{"compound": "Sc3OsAl3Si2", "space_group": "P-62m", "method": "r2SCAN", "interband imaginary permittivity ε″ at 3 eV": 19, "interband imaginary permittivity ε″ at 5 eV": 10}
{"compound": "Zr2Au3Zn3", "space_group": "R3m", "method": "r2SCAN", "interband imaginary permittivity ε″ at 3 eV": 16, "interband imaginary permittivity ε″ at 5 eV": 9.8}
{"compound": "Y6GeS4", "space_group": "Cmcm", "method": "r2SCAN", "interband imaginary permittivity ε″ at 3 eV": 5.4, "interband imaginary permittivity ε″ at 5 eV": 4.5}
{"compound": "SrPdCuAl5", "space_group": "Imm2", "method": "r2SCAN", "interband imaginary permittivity ε″ at 3 eV": 16, "interband imaginary permittivity ε″ at 5 eV": 4.9}
{"compound": "BaMgAg4In2", "space_group": "R-3m", "method": "r2SCAN", "interband imaginary permittivity ε″ at 0.5 eV": 77, "interband imaginary permittivity ε″ at 0.75 eV": 44, "interband imaginary permittivity ε″ at 1 eV": 25, "interband imaginary permittivity ε″ at 1.25 eV": 22, "interband imaginary permittivity ε″ at 1.5 eV": 18, "interband imaginary permittivity ε″ at 2 eV": 11}
{"compound": "BaRhPd2Ga4", "space_group": "R-3m", "method": "r2SCAN", "interband imaginary permittivity ε″ at 0.5 eV": 26, "interband imaginary permittivity ε″ at 0.75 eV": 32, "interband imaginary permittivity ε″ at 1 eV": 27, "interband imaginary permittivity ε″ at 1.25 eV": 21, "interband imaginary permittivity ε″ at 1.5 eV": 18, "interband imaginary permittivity ε″ at 2 eV": 13}
{"compound": "Mo2SbS2", "space_group": "P2_1/m", "method": "r2SCAN", "interband imaginary permittivity ε″ at 0.5 eV": 9.5, "interband imaginary permittivity ε″ at 0.75 eV": 11, "interband imaginary permittivity ε″ at 1 eV": 9.1, "interband imaginary permittivity ε″ at 1.25 eV": 9.8, "interband imaginary permittivity ε″ at 1.5 eV": 7.7, "interband imaginary permittivity ε″ at 2 eV": 9.5}
{"compound": "Ca2AuSn2", "space_group": "C2/m", "method": "r2SCAN", "interband imaginary permittivity ε″ at 0.5 eV": 9.9, "interband imaginary permittivity ε″ at 0.75 eV": 8.7, "interband imaginary permittivity ε″ at 1 eV": 12, "interband imaginary permittivity ε″ at 1.25 eV": 15, "interband imaginary permittivity ε″ at 1.5 eV": 15, "interband imaginary permittivity ε″ at 2 eV": 22}
{"compound": "Sc3Rh2In3", "space_group": "P-62m", "method": "r2SCAN", "interband imaginary permittivity ε″ at 3 eV": 14, "interband imaginary permittivity ε″ at 5 eV": 7.6}
{"compound": "LaY3Co", "space_group": "Pm-3m", "method": "r2SCAN", "interband imaginary permittivity ε″ at 3 eV": 12, "interband imaginary permittivity ε″ at 5 eV": 3.3}
{"compound": "BaMg4AgIn2", "space_group": "R-3m", "method": "r2SCAN", "interband imaginary permittivity ε″ at 3 eV": 10, "interband imaginary permittivity ε″ at 5 eV": 1.8}
{"compound": "Sr2ZnGa2", "space_group": "C2/m", "method": "r2SCAN", "interband imaginary permittivity ε″ at 0.5 eV": 49, "interband imaginary permittivity ε″ at 0.75 eV": 29, "interband imaginary permittivity ε″ at 1 eV": 25, "interband imaginary permittivity ε″ at 1.25 eV": 24, "interband imaginary permittivity ε″ at 1.5 eV": 21, "interband imaginary permittivity ε″ at 2 eV": 15}
{"compound": "Ca2Rh2Zn3", "space_group": "C2/m", "method": "r2SCAN", "interband imaginary permittivity ε″ at 0.5 eV": 100, "interband imaginary permittivity ε″ at 0.75 eV": 49, "interband imaginary permittivity ε″ at 1 eV": 24, "interband imaginary permittivity ε″ at 1.25 eV": 18, "interband imaginary permittivity ε″ at 1.5 eV": 16, "interband imaginary permittivity ε″ at 2 eV": 12}
{"compound": "Sc3AuC", "space_group": "P-6", "method": "r2SCAN", "interband imaginary permittivity ε″ at 3 eV": 7.9, "interband imaginary permittivity ε″ at 5 eV": 5.6}
{"compound": "ErRh2B2C", "space_group": "I4/mmm", "method": "r2SCAN", "interband imaginary permittivity ε″ at 3 eV": 15, "interband imaginary permittivity ε″ at 5 eV": 6.8}
{"compound": "Ti6TaIn", "space_group": "R-3m", "method": "r2SCAN", "interband imaginary permittivity ε″ at 0.5 eV": 55, "interband imaginary permittivity ε″ at 0.75 eV": 44, "interband imaginary permittivity ε″ at 1 eV": 38, "interband imaginary permittivity ε″ at 1.25 eV": 29, "interband imaginary permittivity ε″ at 1.5 eV": 25, "interband imaginary permittivity ε″ at 2 eV": 19}